Mo2 Nb2 S5 Se3 (P1, triclinic) / rVV10 / density of electronic states g(E) within roughly 0.4 eV on either side of the Fermi level: 0.609 states/eV per atom
ZrZn (Pm-3m) / PBEsol / density of electronic states g(E) within roughly 0.4 eV on either side of the Fermi level: 0.513 states/eV per atom
Ga1 In1 Pd9 Ta1 (I4/mmm, tetragonal) / HSE06 / density of electronic states g(E) within roughly 0.4 eV on either side of the Fermi level: 0.223 states/eV per atom
C1 Ga1 Sc2 Y1 (P4/mmm, tetragonal) / r²SCAN+D3(BJ) / density of electronic states g(E) within roughly 0.4 eV on either side of the Fermi level: 0.263 states/eV per atom
C8 Hf2 Nb3 Ta3 (C2/m, monoclinic) / HSE03 / density of electronic states g(E) within roughly 0.4 eV on either side of the Fermi level: 0.273 states/eV per atom
C7 Hf6 Ti1 (R-3m, rhombohedral), neutral Hf monovacancy (site 3 of 3), 42-atom supercell / r2SCAN / density of electronic states g(E) within roughly 0.4 eV on either side of the Fermi level: 0.261 states/eV per atom
Pd8 Sc2 Te1 (P4/mmm, tetragonal), Ta on the Sc site, 1 in every 6 substituted / HISS / density of electronic states g(E) within roughly 0.4 eV on either side of the Fermi level: 0.196 states/eV per atom
Mo4Ge3Si5 (P4mm), neutral Mo-on-Ge antisite (site 3 of 3), 48-atom cell / r²SCAN+D3(BJ)-ATM / density of electronic states g(E) within roughly 0.4 eV on either side of the Fermi level: 0.221 states/eV per atom
C2 N1 Ti8 (C2/m, monoclinic) / AM05 / density of electronic states g(E) within roughly 0.4 eV on either side of the Fermi level: 0.903 states/eV per atom
MgZrAuAg (F-43m), Hf substituting for Zr, 1 in 8 / rMS-RPBEl / density of electronic states g(E) within roughly 0.4 eV on either side of the Fermi level: 0.468 states/eV per atom
Mo1 W7 (R-3m, rhombohedral), neutral Mo monovacancy, 32-atom supercell / PBEsol (remark: doubtful) / density of electronic states g(E) within roughly 0.4 eV on either side of the Fermi level: 0.468 states/eV per atom
Au7 Pt1 (Fm-3m, cubic) / r²SCAN+SOC / density of electronic states g(E) within roughly 0.4 eV on either side of the Fermi level: 0.287 states/eV per atom